## HfSn2 (space group I4/mmm, #139)
DFT-r2SCAN results
volume per atom: 22.6 Å^3/atom

## InGaZnO4 (space group R3m)
DFT-r2SCAN results
volume per atom: 11.7 Å^3/atom